At the r²SCAN level, ScMnCo4 (F-43m) shows a density of states within about 0.2 eV of the Fermi level of 0.943 states/eV per atom, a spin polarisation near the Fermi level of -73.26 % and a largest spin moment on one atom of 3.850 μB.
At the PBEsol level, CsIF6 (R-3) shows a formation energy of -2.04 eV/atom.
According to r²SCAN, SnZrBa$_2$O$_6$ (No. 123) has an electron effective mass of 0.33 m_e.
According to SevenNet-l3i5 (machine-learned potential), ScNbS4 (P2/c) has a shear modulus (Hill average) of 22.79 GPa, a Young's modulus (Hill average) of 61.26 GPa, a Poisson's ratio (Hill average) of 0.344, a longitudinal speed of sound in a polycrystal of 5.282 km/s, a transverse speed of sound in a polycrystal of 2.577 km/s and an elastic Debye temperature of 310.2 K.
According to PET-OMAD-S (machine-learned potential), ZnPd$_2$Ti (No. 139) has a lowest optical phonon at the zone centre (negative if imaginary) of 113.4 cm⁻¹.
According to PET-OMAD-S (machine-learned potential), Al5N2As2Sb (R3m) has a lowest optical phonon at the zone centre (negative if imaginary) of 42.28 cm⁻¹.
At the HSE06 level, IrSi (Pnma) (on the lattice of NiSi) shows a calculated band gap of 0.00 eV.
According to r²SCAN-L, ZrNiCuAl (F-43m) has a calculated band gap of 0.00 eV.
According to PBEsol, Cu$_4$NaP$_3$ (No. 166) has a volume of 15.6 Å³/atom.
According to r²SCAN, NiMoNbTa (No. 216) has an electron-phonon coupling constant λ of 0.993 and an electrons' mean free path at 300 K of 1.971 nm.
According to r²SCAN+rVV10, InCo$_2$Ta (No. 225) (at the lattice parameters of TaRu$_2$In) has a density of states within about 0.2 eV of the Fermi level of 0.341 states/eV per atom, a mean Fermi velocity of 3.622 10⁵ m/s, a spin polarisation near the Fermi level of 23.85 % and a largest spin moment on one atom of 1.278 μB.
At the HSE06 level, InWO$_4$ (No. 65) ((001) biaxial strain, ε = +1%) shows a calculated band gap of 0.00 eV.
At the rVV10 level, 1T-SnS$_2$ ((10$\bar{1}$0) biaxial strain, ε = -1.6%) shows a calculated band gap of 0.88 eV. Experimentally, unstrained SnS2 (berndtite, P-3m1) has a band gap of 2.1 eV.
According to r²SCAN, ordered Zn$_{0.25}$Cd$_{0.75}$Te (No. 38) has a volume of 35.3 Å³/atom.
At the HSE06 level, Hg$_3$Cd$_4$MgTe$_8$ (No. 156) shows a calculated smallest direct gap of 0.776 eV.
According to PBEsol, Hf$_4$N$_3$O (No. 65) has a volume of 11.5 Å³/atom.
At the LAK level, Al$_3$NPAs (No. 44) (remark: doubtful) shows a hole mass (harmonic mean over directions) of 0.441 m_e.
According to HSE06, Al$_3$CuNiCo (No. 38) has a formation energy of -0.25 eV/atom.
According to HSE06, Pt$_2$HfSi$_2$ (No. 139) has a formation energy of -0.86 eV/atom.
According to r²SCAN+D3(BJ), AlIn$_2$Sc$_2$N$_5$ (No. 12) (remark: doubtful: it includes the strain energy of another functional's geometry) has a formation energy of -1.11 eV/atom.
According to AK13, Hg$_2$Cd$_2$PbSe$_5$ (No. 119) has a hole mass (harmonic mean over directions) of 0.384 m_e.
At the r²SCAN level, HgCdMgTe$_3$ (No. 8) (remark: without LO-TO splitting) shows a highest zone-center phonon of 248 cm-1.
According to PET-OMat-S (machine-learned potential), Cd$_2$Mg$_2$SeS$_3$ (No. 25) has a formation energy of -0.91 eV/atom.
According to AK13, Ca$_4$RbKCs$_2$Sb$_4$ (No. 107) has a mean electronic relative permittivity of 4.789 and a long-wavelength refractive index (mean over directions) of 2.188.
At the r²SCAN level, Sn$_3$La$_2$SiSb$_2$ (No. 69) shows a density of 7.023 g/cm³, a mean distance to the nearest neighbour of 3.318 Å, a lattice constant a of 9.035 Å, a lattice constant b of 9.725 Å, a lattice constant c of 9.748 Å and a mean distance from Sn to its 12 nearest neighbours of 3.361 Å.
At the PBEsol level, AlZr2Sn (I4/mmm) shows a volume of 20.1 Å³/atom.
According to r²SCAN, Y2ZnC (P63/mmc) has a volume of 21.0 Å³/atom.
At the HSE06 level, ZnRh$_5$ (No. 123) ((001) biaxial strain, ε = +0.8%) shows a lowest optical phonon at the zone centre (negative if imaginary) of 90.04 cm⁻¹.
At the r²SCAN level, TaSi (No. 109) shows a formation energy of -0.12 eV/atom.
At the PBEsol+DMFT level, PtMn$_2$W (No. 123) (uniaxial strain ∥ [110]: +0.8%) shows a largest lasting moment of a d shell in the paramagnet of 1.056 μB, a largest instantaneous moment of a d shell of 2.230 μB and a mass enhancement of the quasiparticles of 2.321.
According to PBEsol, AlTaTi$_2$ (No. 225) has a resistivity at 300 K of 39.6 μΩ cm.
According to rev-vdW-DF2, LiGaSe2 (I-42d) has a formation energy of -0.90 eV/atom.